Calculated properties

formula & space group & functional & remark & result \\
\hline
Rb5AgP2 & Immm, No. 71 & DFT-HSE06 & - & theoretical band gap 0.51 eV \\
(112)-oriented Ba2AlNbO6 surface & Pmc2_1, No. 26 & DFT-r2SCAN & perhaps lowered by a distortion & surface energy 0.81 J/m² \\